compound, space group, case, method, remark, surface energy per unit area [J m-2]
Nb1 Sn6 Zr11(0001), No. 162, -, r2SCAN meta-GGA, -, 1.53
Ga3 Ni4 Si1(10-11), No. 146, spin-paired calculation, r2SCAN meta-GGA, -, 1.50
As7 Ba2 Br1(010), No. 11, -, r2SCAN meta-GGA, -, 0.26
H2 O8 Si2 Sr5(10-2), No. 14, -, r2SCAN meta-GGA, -, 0.79
Ag8 Ca3 O48 Pb1 V16(111), No. 89, -, r2SCAN meta-GGA, -, 0.63
Cl2 Cs2 K2 Pd1 Te2(100), No. 55, -, r2SCAN+rVV10, -, 0.36
Al1 Cu1 Li1(10-10), No. 164, -, r2SCAN meta-GGA, -, 0.86
In1 Mg2 Pt1(10-10), No. 194, -, r2SCAN meta-GGA, -, 1.12
Ac1 B4 C2 La1(10-14), No. 166, -, r2SCAN meta-GGA, -, 1.10
La1 O7 Sb1 Sn1 Sr1(301), No. 74, -, r2SCAN meta-GGA, may be polar, 1.46
As3 Li1 O8(11-1), No. 14, -, r2SCAN meta-GGA, -, 0.88
Bi1 K3 O1(011), No. 1, -, r2SCAN meta-GGA, -, 0.23
N1 Ni2 Ta3 W1(110), No. 227, spin-paired calculation, DFT (PBEsol), -, 3.27
rock-salt YN, Fm-3m, (100) surface, r2SCAN meta-GGA, -, 1.13
Bi4 Li1 S7(11-2), No. 12, -, r2SCAN+rVV10, -, 0.31
Ca2HfSiO6, P21/c, (100) surface, r2SCAN meta-GGA, -, 1.45
B4 In2 N4 O6 Ti1 W1(0001), No. 149, -, r2SCAN meta-GGA, -, 0.02
Re2 Ta3(107), No. 139, -, DFT (PBEsol), -, 3.43
2H Cu3Al martensite(100), -, -, r2SCAN+rVV10, -, 1.77
C3 Hf4 Sn2(0001), No. 164, -, r2SCAN meta-GGA, -, 0.53
V2C (divanadium carbide), No. 164, (01-11) face, r2SCAN meta-GGA, -, 2.65
S5 Te1 W3(10-10), No. 157, -, r2SCAN meta-GGA, -, 1.64
Cs1 Te4 Y1(114), No. 140, -, r2SCAN+rVV10, may be polar, 0.45
Sr1 Zn12(010), No. 46, -, r2SCAN meta-GGA, -, 0.85
Al1 Rh2 Tl1(001), No. 123, -, r2SCAN meta-GGA, -, 0.90
Co8 Cu3 Si8 Ti3 V5(111), No. 25, spin-paired calculation, r2SCAN meta-GGA, may be polar, 2.39
Cu3Au-type HfPt3(221), -, -, r2SCAN meta-GGA, -, 2.25
As1 Hf1 Si1(001), No. 139, -, r2SCAN meta-GGA, -, 0.99
Ru4 Sc3 Tc4 Ti4 W1(331), No. 225, -, r2SCAN meta-GGA, -, 2.57
Cu1 K1 La2 Mo4 O16(100), No. 1, -, r2SCAN meta-GGA, -, 0.45
Ir1 Ni2 Re3(100), No. 51, spin-paired calculation, r2SCAN meta-GGA, -, 2.81
F6 N2 O7 S3(11-4), No. 1, -, r2SCAN+rVV10, -, 0.12